Simulation summary

r2SCAN run on CuP₂O₆ [No. 15] finished: convex hull distance ΔE_hull = 14 meV per atom, cohesive energy = 5.04 eV atom⁻¹, density = 3.61 g cm⁻³
r2SCAN run on NbIr [No. 11] (remark: metallic, and in good metals electrons carry most of the heat) finished: electronic thermal conductivity at 300 K from the Wiedemann–Franz law (PBEsol) = 32 W/m-K, B/G ratio = 2.78, longitudinal sound velocity = 5.07 km s⁻¹, transverse sound velocity = 2.50 km s⁻¹, Debye sound velocity vD = 2.81 km s⁻¹, Debye temperature TD = 331 K, minimal lattice thermal conductivity (k_min) = 0.88 W/m-K
r2SCAN run on Y₈Pt₃Se₄S [No. 166] finished: principal EFG component Vzz at the S site = 1.80 ×10²¹ V/m², asymmetry parameter η of the S EFG tensor = 0.00, magnitude of CQ(S) = 3.01 MHz, highest pure quadrupole resonance frequency of sulfur = 1.51 MHz
r²SCAN+rVV10 run on SrMgSb2 [I4/mmm] finished: interband part of Im ε(ω) at a photon energy of 3 eV = 12, interband part of Im ε(ω) at a photon energy of 5 eV = 8.8
r2SCAN run on Sr₂MgCu₄Zn₃ [No. 115] finished: unscreened plasma frequency = 5.31 eV, square root of the mean-square Fermi velocity = 6.66 ×10⁵ m/s, product of electrical resistivity ρ and carrier mean free path λ = 12.9 ×10⁻¹⁶ Ω m², smallest intraband plasma frequency = 4.87 eV, largest principal plasma frequency = 5.52 eV, resistivity × MFP along the best axis = 11.6 ×10⁻¹⁶ Ω m²
r2SCAN run on HfTiMoAu [P4mm] finished: interband part of Im ε(ω) at a photon energy of 3 eV = 19, interband part of Im ε(ω) at a photon energy of 5 eV = 8.9
r2SCAN run on MgP₄O₁₁ [No. 14] finished: B/G ratio = 1.63, longitudinal sound velocity = 5.68 km s⁻¹, transverse sound velocity = 3.30 km s⁻¹, Debye sound velocity vD = 3.66 km s⁻¹, Debye temperature TD = 463 K, minimal lattice thermal conductivity (k_min) = 1.2 W/m-K
r2SCAN run on ZrNb₃(PO₄)₆ [No. 146] finished: convex hull distance ΔE_hull = 0.0 meV per atom, cohesive energy = 6.04 eV atom⁻¹, density = 3.14 g cm⁻³
r²SCAN+rVV10 run on Sn₄BiSbTe₂ [No. 10] finished: principal EFG component Vzz at the Bi site = 6.25 ×10²¹ V/m², asymmetry parameter η of the Bi EFG tensor = 0.34, magnitude of CQ(Bi) = 63.7 MHz, highest pure quadrupole resonance frequency of bismuth = 10.5 MHz, principal EFG component Vzz at the Sb site = 3.13 ×10²¹ V/m², asymmetry parameter η of the Sb EFG tensor = 0.46
r²SCAN+rVV10 run on AgGaAt4 [I-4] finished: energy offset between the first and second valence bands = 0.00 eV
r2SCAN run on SrPdSbO6 [P312] finished: magnitude of CQ(Sb) = 69.4 MHz, highest pure quadrupole resonance frequency of antimony = 20.8 MHz, principal EFG component Vzz at the O site = 9.33 ×10²¹ V/m², asymmetry parameter η of the O EFG tensor = 0.86, magnitude of CQ(O) = 5.77 MHz, highest pure quadrupole resonance frequency of oxygen = 1.56 MHz
r²SCAN+U+rVV10 run on Hg₃CrO₂F₆ [No. 166] finished: NN Cr–F separation = 1.83 Å, NN Hg–O separation = 2.08 Å
r²SCAN+rVV10 run on BaAg₂GeTe₄ [No. 23] finished: B/G ratio = 2.40, longitudinal sound velocity = 2.77 km s⁻¹, transverse sound velocity = 1.43 km s⁻¹, Debye sound velocity vD = 1.61 km s⁻¹, Debye temperature TD = 151 K, minimal lattice thermal conductivity (k_min) = 0.31 W/m-K
r²SCAN+rVV10 run on NaCl-type CeP finished: saturation magnetization = 0.20 T, DOS spin polarization at EF = 86 %
r2SCAN run on CsCl-type TmTl finished: enthalpy of formation = -0.39 eV atom⁻¹
r²SCAN+U run on NaZnCo₂F₈ [No. 65] finished: valence-band separation Ev1 − Ev2 within the VBM spin channel = 0.90 eV
r²SCAN+rVV10 run on C₂₂H₂₀Br₂N₄O₆S₂ [No. 2] finished: enthalpy of formation = -0.15 eV atom⁻¹
r2SCAN run on BiO₂ [No. 160] finished: ρλ along the worst axis = 84.4 ×10⁻¹⁶ Ω m², charge-current spin polarization Pj = -100 %
r²SCAN+rVV10 run on Ge₂AsTe₆ [No. 15] finished: Ge 4s projected DOS at the Fermi level (states/eV per Ge atom) = 0.18, Ge 4p projected DOS at the Fermi level (states/eV per Ge atom) = 0.098, As 4s projected DOS at the Fermi level (states/eV per As atom) = 0.084, As 4p projected DOS at the Fermi level (states/eV per As atom) = 0.11, Te 5s projected DOS at the Fermi level (states/eV per Te atom) = 0.011, Te 5p projected DOS at the Fermi level (states/eV per Te atom) = 0.48
r2SCAN run on Hf₂RuPdBi₂ [No. 122] finished: in-plane (ab) hole effective mass = 0.46 m0, c-axis hole mass mh,c = 0.44 m0
r2SCAN run on TiNiPt₆ [No. 123] finished: Ti 3d projected DOS at the Fermi level (states/eV per Ti atom) = 0.60, Ni 3d projected DOS at the Fermi level (states/eV per Ni atom) = 1.28, Pt 5d projected DOS at the Fermi level (states/eV per Pt atom) = 0.84
r2SCAN run on Sr6Ga2Bi [Immm] finished: magnetic moment = 0.10 μB/atom
r2SCAN run on Sr₂Ir₃AuGe₄ [No. 115] finished: N(EF) with SOC = 0.59 per eV per atom
r²SCAN+rVV10 run on NiPdNbTe3 [P21/m] finished: volume per atom = 23.8 Å^3/atom
r2SCAN run on Au₂Ga₃Al [No. 115] finished: electron occupation of the 5d subshell per gold atom = 9.5, gold 5d band centre (filled states only, Fermi level at zero) = -5.96 eV, electron occupation of the 4s subshell per gallium atom = 1.2, gallium 4s band centre (filled states only, Fermi level at zero) = -6.46 eV, electron occupation of the 4p subshell per gallium atom = 2.1, gallium 4p band centre (filled states only, Fermi level at zero) = -3.89 eV
r2SCAN run on CaScAu₂Ga₂ [No. 164] finished: modulus of rigidity = 43.9 GPa, modulus of elasticity = 111 GPa, Poisson ratio = 0.26, density = 8.48 g cm⁻³, bulk modulus B = 71.2 GPa, AU = 0.87
r2SCAN run on Pr₂Pt₃Si₅ [No. 72] finished: real part of the relative permittivity at 633 nm = 3.4, ε2 at 633 nm = 18
r2SCAN run on MnIr4Al3 [I4/mmm] finished: modulus of rigidity = 132 GPa, modulus of elasticity = 336 GPa, Poisson ratio = 0.27, density = 13.8 g cm⁻³, bulk modulus B = 243 GPa, AU = 0.10
r²SCAN+rVV10 run on TlGaPaCl6 [P-31c] finished: site-projected magnetic moment of Pa = 0.93 Bohr magnetons
r2SCAN run on UTeO₆ [No. 14] finished: incompressibility = 44 GPa
r²SCAN+rVV10 run on RbGdMnS₃ [No. 63] finished: magnetic moment = 0.00 μB/atom
r2SCAN run on Ba₂CrUS₆ [No. 12] finished: mean Ba Bader volume = 26.5 Å3, mean Cr Bader volume = 9.6 Å3, mean U Bader volume = 17.8 Å3, mean S Bader volume = 27.0 Å3